DFT results

Pt3Ni in I4/mmm, No. 139 was studied in r²SCAN, where its density ρ equals 18.7 g cm⁻³.

Within r²SCAN, La2Pt4AgSn3 in P-4m2 is found to have a density ρ of 11.3 g cm⁻³.

Ca2Ni3GaAs4 in P-4m2 was studied in r²SCAN, where its density ρ equals 6.08 g cm⁻³.

Bi3Mg in Imm2, No. 44 was studied in r²SCAN+rVV10, where its density ρ equals 9.00 g cm⁻³.

Within r²SCAN, InMn4Ti5 in P4/mmm, No. 123 is found to have a density ρ of 6.48 g cm⁻³.

Within r²SCAN, Cr2NbB2 in I4/mmm, No. 139 (remark: elastically unstable) is found to have a density ρ of 7.10 g cm⁻³.

Within r²SCAN, SrRhPdSnSb in P4/nmm is found to have a density ρ of 7.87 g cm⁻³.

ZnNaCsS2 in C2/c, No. 15 was studied in r²SCAN+rVV10 (remark: elastically unstable), where its density ρ equals 3.68 g cm⁻³.

Within r²SCAN, TaScBa2S6 in R-3m, No. 166 is found to have a density ρ of 4.68 g cm⁻³.

Sr2Pt4GeSb3 in P-4m2 was studied in r²SCAN, where its density ρ equals 10.3 g cm⁻³.

V2Te3 in R-3c was studied in r²SCAN, where its density ρ equals 6.39 g cm⁻³.

Within r²SCAN, Pt2Ni9Sb in P4/mmm, No. 123 is found to have a density ρ of 11.9 g cm⁻³.

In2La2Ge in Cmcm, No. 63 was studied in r²SCAN, where its density ρ equals 6.70 g cm⁻³.

Within r²SCAN+rVV10, NH4CdCl3 in Pnma, No. 62 is found to have a density ρ of 3.01 g cm⁻³. Measurements on NH4CdCl3 (Pnma) find a density of 2.92 g/cm³ (orthorhombic).

Within r²SCAN, PuPt2 in Fd-3m is found to have a density ρ of 18.4 g cm⁻³.

Within r²SCAN, FeMnCr2 in Pmmm, No. 47 is found to have a density ρ of 7.21 g cm⁻³.

Within r²SCAN, Ba2CuIn7 in P-4m2 is found to have a density ρ of 6.63 g cm⁻³.

Pd2RhSr8 in C2/m, No. 12 was studied in r²SCAN+rVV10, where its density ρ equals 3.72 g cm⁻³.

MoW2Te4S2 in P3m1, No. 156 was studied in r²SCAN+rVV10, where its density ρ equals 8.14 g cm⁻³.

C10H18O2 in P21, No. 4 was studied in r²SCAN+rVV10, where its density ρ equals 1.23 g cm⁻³.

Within r²SCAN+rVV10, InBa2SbSe5 in Cmc21, No. 36 is found to have a density ρ of 5.59 g cm⁻³. In the lab, InBa2SbSe5 (orthorhombic) shows a density of 5.65 g/cm³ (153 K, calculated from X-ray cell).

Within r²SCAN+rVV10, Y3C2 in R-3m, No. 166 is found to have a density ρ of 4.55 g cm⁻³.

Within r²SCAN, In4AuPd3Ba2 in P-4m2, No. 115 is found to have a density ρ of 8.25 g cm⁻³.

Within r²SCAN+rVV10, Ge3As2Se6 in R-3m is found to have a density ρ of 5.67 g cm⁻³.

Ga4Au4Mg5 in I4/m, No. 87 was studied in r²SCAN, where its density ρ equals 8.17 g cm⁻³.

Ta4AlTe4Se4 in F-43m, No. 216 was studied in r²SCAN+rVV10, where its density ρ equals 8.06 g cm⁻³.

Within r²SCAN, ZrInFeS3 in Cmcm, No. 63 is found to have a density ρ of 4.63 g cm⁻³.

AuNi5 in Cmmm, No. 65 was studied in r²SCAN, where its density ρ equals 11.6 g cm⁻³.

Within r²SCAN, Tb2Co7B3 in P6/mmm is found to have a density ρ of 9.17 g cm⁻³.

Within r²SCAN, Co5Ru in Amm2 is found to have a density ρ of 9.72 g cm⁻³.

YPtSi3 in P2/m was studied in r²SCAN, where its density ρ equals 6.82 g cm⁻³.

Within r²SCAN, Pd4La3Sb4 in Immm, No. 71 is found to have a density ρ of 8.14 g cm⁻³.